orthorhombic MoTa$_{7}$N$_{8}$ (Imm2, no. 44) by r²SCAN => net magnetic moment μ 0.0 Bohr magnetons per atom